DFT results

r²SCAN predicts that ZrRuPtSi₂ [I4̄m2] has a computed band gap of 0.00 eV. PBEsol predicts that LiAgIn2Te4 [I-4] has a heat of formation of -0.40 eV per atom.